{"compound": "Al(C2H5)3(ads) + TiBr4(ads) → Al(C2H5)3Br(ads) + TiBr3(ads) on Al-terminated γ-TiAl(110)", "method": "rev-vdW-DF2", "remark": "the saddle is only one stage's, and another may be higher; DFT didn't follow the whole path", "Ti-Br distance in the transition state (breaking bond) [Å]": 3.40, "Al-Br distance in the transition state (forming bond) [Å]": 2.77, "magnitude of the transition state's imaginary frequency (rigid slab) [cm-1]": 47, "net Bader charge on the adsorbate in the transition state [e]": -1.78, "zero-point correction to the forward barrier [eV]": -0.02}